First-principles data

ordered Mg0.4Hg0.6S0.8Te0.2 in #160 by MACE-MPA-0 (machine-learned potential) (remark: without LO-TO splitting) -> maximum zone-center phonon frequency (no LO-TO splitting) 332 cm⁻¹
InGaAlSb3 in #156 by PET-OMat-S (machine-learned potential) (remark: without LO-TO splitting) -> maximum zone-center phonon frequency (no LO-TO splitting) 301 cm⁻¹
V2Co3Ni in #65, at 10 GPa by HSE (remark: without LO-TO splitting) -> maximum zone-center phonon frequency (no LO-TO splitting) 345 cm⁻¹
BaMgZrSe4 in #125 by r²SCAN (remark: without LO-TO splitting) -> maximum zone-center phonon frequency (no LO-TO splitting) 339 cm⁻¹
MoPtO4 in I41md by MACE-MPA-0 (machine-learned potential) (remark: without LO-TO splitting) -> maximum zone-center phonon frequency (no LO-TO splitting) 574 cm⁻¹
Tl3AsSe3 (thallium arsenic selenide) in #160, at 1 GPa by HSE03 (remark: without LO-TO splitting) -> maximum zone-center phonon frequency (no LO-TO splitting) 248 cm⁻¹
Ba2VO4 in I4/mmm, +1% biaxial strain in the (100) plane by r²SCAN (remark: without LO-TO splitting) -> maximum zone-center phonon frequency (no LO-TO splitting) 551 cm⁻¹
Fe5Pb in #164 by GGA-PBEsol (remark: without LO-TO splitting) -> maximum zone-center phonon frequency (no LO-TO splitting) 266 cm⁻¹
PdSiSO2 in #51, at 4 GPa by r2SCAN+rVV10 (remark: without LO-TO splitting) -> maximum zone-center phonon frequency (no LO-TO splitting) 1053 cm⁻¹
Ag2CdSiS4 in #31, biaxially strained by +1.6% in the (010) plane, cell otherwise fixed by HSE (remark: without LO-TO splitting) -> maximum zone-center phonon frequency (no LO-TO splitting) 515 cm⁻¹
ordered AlAs0.5Sb0.5 in #115, ε_biax = -1.2% in the (001) plane by HSE (remark: without LO-TO splitting) -> maximum zone-center phonon frequency (no LO-TO splitting) 374 cm⁻¹
hexagonal InGaO3 by GGA-PBEsol (remark: without LO-TO splitting) -> maximum zone-center phonon frequency (no LO-TO splitting) 650 cm⁻¹
ordered Cd0.5Hg0.5S in #31 by GGA-PBEsol (remark: without LO-TO splitting) -> maximum zone-center phonon frequency (no LO-TO splitting) 285 cm⁻¹
HgHBr in #1 by rVV10 (remark: without LO-TO splitting) -> maximum zone-center phonon frequency (no LO-TO splitting) 4284 cm⁻¹
1T-platinum diselenide in #164, applied [11-20]–[0001] shear of +1.5% by r2SCAN+D3(BJ) (remark: without LO-TO splitting) -> maximum zone-center phonon frequency (no LO-TO splitting) 228 cm⁻¹
Al2Te5 in #36, ε_biax = +2% in the (001) plane by rVV10 (remark: without LO-TO splitting) -> maximum zone-center phonon frequency (no LO-TO splitting) 353 cm⁻¹
LaMnGa in #129 by SevenNet-0 (machine-learned potential) (remark: not the ground state; without LO-TO splitting) -> maximum zone-center phonon frequency (no LO-TO splitting) 183 cm⁻¹
BaAgZnAl2 in #44 by PET-MAD-S 1.6 (machine-learned potential) (remark: without LO-TO splitting) -> maximum zone-center phonon frequency (no LO-TO splitting) 282 cm⁻¹
Mg6Ir2Au in #164 by GGA-PBEsol (remark: without LO-TO splitting) -> maximum zone-center phonon frequency (no LO-TO splitting) 336 cm⁻¹
Ca3Si5 in #189 by GGA-PBEsol (remark: without LO-TO splitting) -> maximum zone-center phonon frequency (no LO-TO splitting) 441 cm⁻¹
InB2P2Sb in #156 by PET-OMat-S (machine-learned potential) (remark: without LO-TO splitting) -> maximum zone-center phonon frequency (no LO-TO splitting) 704 cm⁻¹
MoVC in #65 by PET-MAD-S 1.6 (machine-learned potential) (remark: without LO-TO splitting) -> maximum zone-center phonon frequency (no LO-TO splitting) 733 cm⁻¹
Ti4RuCu in #123 by PET-OMat-S (machine-learned potential) (remark: without LO-TO splitting) -> maximum zone-center phonon frequency (no LO-TO splitting) 321 cm⁻¹
YZn2Ga2 in #139, at 4.5 GPa by DFT-LDA (remark: without LO-TO splitting) -> maximum zone-center phonon frequency (no LO-TO splitting) 311 cm⁻¹
Mo2Co3Ag in P-6m2, on the lattice of Mo2Co3Ni by EAM (force field) (remark: without LO-TO splitting) -> maximum zone-center phonon frequency (no LO-TO splitting) 300 cm⁻¹
Rb3TeF in #221, ε_biax = +1% in the (001) plane by GGA-PBEsol (remark: without LO-TO splitting) -> maximum zone-center phonon frequency (no LO-TO splitting) 195 cm⁻¹
RbScTe2 in P-3m1 by GGA-PBEsol (remark: without LO-TO splitting) -> maximum zone-center phonon frequency (no LO-TO splitting) 242 cm⁻¹
MgRh2NiC in P4/mmm by DFT-LDA (remark: without LO-TO splitting) -> maximum zone-center phonon frequency (no LO-TO splitting) 600 cm⁻¹
MgAl2GeO6 in #146 by SevenNet-l3i5 (machine-learned potential) (remark: without LO-TO splitting) -> maximum zone-center phonon frequency (no LO-TO splitting) 704 cm⁻¹
Mg2CaBN3 in #194, biaxially strained by -1.5% in the (0001) plane, cell otherwise fixed by HSE (remark: without LO-TO splitting) -> maximum zone-center phonon frequency (no LO-TO splitting) 1844 cm⁻¹
GaCl (gallium monochloride) in #63, -0.8% uniaxial deformation along [001] by PET-OMat-S+D3(BJ) (machine-learned potential) (remark: doubtful: it relaxed to a cell whose proportions differ from the given one's by over 8%; without LO-TO splitting) -> maximum zone-center phonon frequency (no LO-TO splitting) 322 cm⁻¹
Ta2HfMoP4 in #25 by GGA-PBEsol (remark: without LO-TO splitting) -> maximum zone-center phonon frequency (no LO-TO splitting) 391 cm⁻¹